Simulation summary

Task: estimate the transition-state theory on RPBE//r2SCAN+rVV10 result for the reaction WF6 → WF5* + F* (dissociative adsorption) on TiN(100) clean surface (1.16 nm² cell) (remark: r2SCAN+rVV10 missed its lab check on barriers; its electronic state is in doubt; the path was followed in a higher electronic state).
Answer: log10 of the rate constant of crossing the barrier in s⁻¹ (from the adsorbed state, 100 °C) 6.8, log10 of the rate constant of crossing the barrier in s⁻¹ (from the adsorbed state, 200 °C) 8.1, log10 of the rate constant of crossing the barrier in s⁻¹ (from the adsorbed state, 300 °C) 9.0 and log10 of the rate constant of crossing the barrier in s⁻¹ (from the adsorbed state, 400 °C) 9.6

Q: What does transition-state theory on rev-vdW-DF2//r2SCAN+rVV10 give for the etch step (*N)2(*NH)SiCl + HCl(g) + H2O(g) → (*N)2SiCl2···*NH2 + H2O(g) (HCl adding across the Si-N back bond (to *NH), with H2O as the proton's relay) on β-Si3N4(0001) surface with 6.0 Cl atoms and 6.0 NH groups per nm² (1.50 nm² cell) (remark: r2SCAN+rVV10 missed its lab check on barriers; a higher saddle may lie on the way; a lower path may exist; the products lie above the transition state)?
A: The log10 of the rate constant of crossing the barrier in s⁻¹ (from the adsorbed state, 25 °C) is -25.9, the log10 of the rate constant of crossing the barrier in s⁻¹ (from the adsorbed state, 250 °C) is -11.2 and the log10 of the rate constant of crossing the barrier in s⁻¹ (from the adsorbed state, 600 °C) is -3.5.

Task: estimate the transition-state theory on rev-vdW-DF2//r2SCAN+rVV10 result for the reaction O-SiMe2(OMe)* + H2O → O-SiMe2(OH)* + MeOH (co-reactant's ligand exchange; following O-H* + SiMe2(OMe)2 → O-SiMe2(OMe)* + MeOH; the grafted Si is bonded to one O of the surface) on (101) face of α-cristobalite (SiO2) bearing 4.9 single silanols (≡Si–OH) per square nanometre (1.63 nm² cell) (remark: r2SCAN+rVV10 missed its lab check on barriers; a higher saddle may lie on the way).
Answer: log10 of the rate constant of crossing the barrier in s⁻¹ (from the adsorbed state, 300 °C) 1.5 and log10 of the rate constant of crossing the barrier in s⁻¹ (from the adsorbed state, 400 °C) 3.0

Q: What does transition-state theory on RPBE//r2SCAN+rVV10 give for the reaction In (adatom) + Ge (top layer) → In (top layer) + Ge (adatom) (an adatom's exchange into the top layer) on clean Ge(001)-2x1 (2.56 nm² cell) (remark: not checked against measurements; may be too high, as neighbouring dimers tilt alike at a saddle)?
A: The log10 of the rate constant of crossing the barrier in s⁻¹ (300 °C) is 3.2, the log10 of the rate constant of crossing the barrier in s⁻¹ (400 °C) is 4.7 and the log10 of the rate constant of crossing the barrier in s⁻¹ (500 °C) is 5.7.

Task: estimate the transition-state theory on HSE06-D3(BJ)//r2SCAN+rVV10 result for the reaction PH2C(CH3)3(g) → PHC(CH3)3* + H* (dissociative adsorption; PHC(CH3)3 goes to the Si rest atom and H to the Si adatom) at an adatom and the nearest rest atom (bare Si and bare Si) on clean Si(111)-2×2 with adatoms (1.54 nm² cell) (remark: r2SCAN+rVV10 missed its lab check on barriers; the path was followed in a higher electronic state; the surface has already gained unpaired spins).
Answer: log10 of the rate constant of crossing the barrier in s⁻¹ (from the adsorbed state, 400 °C) 10.3, log10 of the rate constant of crossing the barrier in s⁻¹ (from the adsorbed state, 600 °C) 10.9, log10 of the rate constant of crossing the barrier in s⁻¹ (from the adsorbed state, 800 °C) 11.2 and log10 of the rate constant of crossing the barrier in s⁻¹ (from the adsorbed state, 1000 °C) 11.5

Task: estimate the transition-state theory on HSE06-D3(BJ)//r2SCAN+rVV10 with a ωB97M-V cluster correction result for the etch step (*Ge)GeF3 + HF(g) + H2O(g) → *GeH + GeF4(g) + H2O(g) (HF breaking the last Ge-Ge back bond, with H2O as the proton's relay; once the site has reacted with 2 HF) on Ge(111):H (1 H per top Ge) (1.25 nm² cell) (remark: r2SCAN+rVV10 missed its lab check on barriers; a barrierless path may exist; a lower path may exist; other bonds change too).
Answer: log10 of the rate constant of crossing the barrier in s⁻¹ (from the adsorbed state, 25 °C) -25.3, log10 of the rate constant of crossing the barrier in s⁻¹ (from the adsorbed state, 250 °C) -9.5 and log10 of the rate constant of crossing the barrier in s⁻¹ (from the adsorbed state, 600 °C) -1.0

Q: What does transition-state theory on HSE06-D3(BJ)//r2SCAN+rVV10 give for the reaction O-H* + (O)2SiH(NMe2)* → (O)3SiH* + HNMe2 (later ligand exchange; following O-H* + SiH(NMe2)3 → O-SiH(NMe2)2* + HNMe2 and then O-H* + O-SiH(NMe2)2* → (O)2SiH(NMe2)* + HNMe2; the grafted Si is bonded to two O of the surface) on hydroxylated α-Al2O3(0001), with 15.3 bridging OH per nm² (1.37 nm² cell) (remark: r2SCAN+rVV10 missed its lab check on barriers; a higher saddle may lie on the way)?
A: The log10 of the rate constant of crossing the barrier in s⁻¹ (100 °C) is 0.9, the log10 of the rate constant of crossing the barrier in s⁻¹ (200 °C) is 3.4, the log10 of the rate constant of crossing the barrier in s⁻¹ (300 °C) is 5.0 and the log10 of the rate constant of crossing the barrier in s⁻¹ (400 °C) is 6.1.

Q: What does transition-state theory on RPBE//r2SCAN+rVV10 give for the reaction Ga(CH3)2* → GaCH3* + CH3* (decomposition of an adsorbed fragment; the group's CH3 moves to a surface Al atom that is three or more bonds from its site, and its Ga atom bonds to a surface N atom that is two bonds from its site) at two bonded surface atoms (Al-H and N-Ga(CH3)2) on otherwise bare AlN(10-10) (1.23 nm² cell) (remark: r2SCAN+rVV10 missed its lab check on barriers)?
A: The log10 of the rate constant of crossing the barrier in s⁻¹ (1100 °C) is 11.3, the log10 of the rate constant of crossing the barrier in s⁻¹ (1350 °C) is 11.4 and the log10 of the rate constant of crossing the barrier in s⁻¹ (1600 °C) is 11.5.

Task: estimate the transition-state theory on r2SCAN+rVV10 result for the reaction AsH2C(CH3)3(g) → AsHC(CH3)3* + H* (dissociative adsorption; AsHC(CH3)3 goes to the Ga atom and H to the P atom) at the two atoms of one dimer (bare Ga and bare P) on clean GaP(001)-(2×4) mixed-dimer reconstruction (2.36 nm² cell) (remark: this method missed its lab check on barriers).
Answer: log10 of the rate constant of crossing the barrier in s⁻¹ (from the adsorbed state, 400 °C) 6.9, log10 of the rate constant of crossing the barrier in s⁻¹ (from the adsorbed state, 550 °C) 8.0 and log10 of the rate constant of crossing the barrier in s⁻¹ (from the adsorbed state, 700 °C) 8.8

Task: estimate the transition-state theory on HSE06-D3(BJ)//r2SCAN+rVV10 with a CCSD(T) cluster correction result for the reaction SiH3* → SiH2* + H* (decomposition of an adsorbed fragment; the group's H moves to a surface C atom that is bonded to its site) at two bonded surface atoms (C-SiH3 and bare C) on otherwise H-covered diamond(110) (1.07 nm² cell) (remark: r2SCAN+rVV10 missed its lab check on barriers; the reference surface relaxed to a lower form).
Answer: log10 of the rate constant of crossing the barrier in s⁻¹ (700 °C) 7.6, log10 of the rate constant of crossing the barrier in s⁻¹ (900 °C) 8.5 and log10 of the rate constant of crossing the barrier in s⁻¹ (1100 °C) 9.2

Task: estimate the transition-state theory on r2SCAN+rVV10 result for the ligand transfer F* + NbCl5 → Cl* + NbFCl4, which hands Cl to a top Zn atom (originally bonded to 5 F) on (110) surface of ZnF2 (1.65 nm² cell) (remark: this method missed its lab check on barriers; a higher saddle may lie on the way; a lower path may exist; the products lie above the transition state; the saddle may be that of another motion).
Answer: log10 of the rate constant of crossing the barrier in s⁻¹ (from the adsorbed state, 150 °C) 4.7, log10 of the rate constant of crossing the barrier in s⁻¹ (from the adsorbed state, 250 °C) 6.2 and log10 of the rate constant of crossing the barrier in s⁻¹ (from the adsorbed state, 350 °C) 7.3

Q: What does transition-state theory on r2SCAN+rVV10 give for the reaction O-Sn(tBu)(NMe2)2* + H2O → O-Sn(tBu)(NMe2)(OH)* + HNMe2 (co-reactant's ligand exchange; following O-H* + Sn(tBu)(NMe2)3 → O-Sn(tBu)(NMe2)2* + HNMe2; the grafted Sn is bonded to one O and one OH of the surface) on hydroxylated β-Ga2O3(010), with 5.8 terminal OH and 5.8 bridging OH per nm² (1.37 nm² cell) (remark: this method missed its lab check on barriers; a higher saddle may lie on the way; a lower path may exist; the barrier may be largely the molecule's release from another site)?
A: The log10 of the rate constant of crossing the barrier in s⁻¹ (from the adsorbed state, 300 °C) is 5.5 and the log10 of the rate constant of crossing the barrier in s⁻¹ (from the adsorbed state, 400 °C) is 6.7.

Task: estimate the transition-state theory on r2SCAN+rVV10 result for the etch step (*Ge)(*GeH)(*Si)Si(OH) + H2O(g) → (*Ge)(*Si)Si(OH)2 + *GeH2 (H2O breaking the Si-Ge dimer bond) on Si0.5Ge0.5(100)-(2×1), with one H on each dimer atom (at the Si that starts bonded to O at 1.66, Si at 2.36, Ge at 2.40 and Ge at 2.46 Å, whose 2.46 Å bond breaks, 1.22 nm² cell) (remark: this method missed its lab check on barriers; one random arrangement of the alloy).
Answer: log10 of the rate constant of crossing the barrier in s⁻¹ (from the adsorbed state, 25 °C) -8.2, log10 of the rate constant of crossing the barrier in s⁻¹ (from the adsorbed state, 250 °C) 0.5 and log10 of the rate constant of crossing the barrier in s⁻¹ (from the adsorbed state, 600 °C) 5.1

Q: What does transition-state theory on rev-vdW-DF2//r2SCAN+rVV10 give for the reaction C5H5* → C5H4* + H* (ligand's decomposition on a metal; following CpH → C5H5* + H) on clean aluminum (111) surface (1.10 nm² cell) (remark: a lower path may exist)?
A: The log10 of the rate constant of crossing the barrier in s⁻¹ (100 °C) is -10.9, the log10 of the rate constant of crossing the barrier in s⁻¹ (200 °C) is -5.7, the log10 of the rate constant of crossing the barrier in s⁻¹ (300 °C) is -2.3 and the log10 of the rate constant of crossing the barrier in s⁻¹ (400 °C) is 0.1.

Q: What does transition-state theory on rev-vdW-DF2//r2SCAN+rVV10 give for the reaction SiH3* → SiH2* + H* (further dissociation; following SiH4 → SiH3* + H*; the grafted Si is bonded to three Cu of the surface) on clean copper (111) surface (0.88 nm² cell) (remark: not checked against measurements)?
A: The log10 of the rate constant of crossing the barrier in s⁻¹ (100 °C) is 8.2, the log10 of the rate constant of crossing the barrier in s⁻¹ (200 °C) is 9.1, the log10 of the rate constant of crossing the barrier in s⁻¹ (300 °C) is 9.7 and the log10 of the rate constant of crossing the barrier in s⁻¹ (400 °C) is 10.1.

Task: estimate the transition-state theory on HSE06-D3(BJ)//r2SCAN+rVV10 result for the reaction SiH2(g) + Cl* → SiH2Cl* (insertion in a surface bond) at a surface Sn atom next to Ge on Cl-covered Ge(001)-2×1 (2.56 nm² cell) (remark: not checked against measurements; a lower path may exist).
Answer: log10 of the rate constant of crossing the barrier in s⁻¹ (from the adsorbed state, 300 °C) 10.7, log10 of the rate constant of crossing the barrier in s⁻¹ (from the adsorbed state, 400 °C) 10.9 and log10 of the rate constant of crossing the barrier in s⁻¹ (from the adsorbed state, 500 °C) 11.1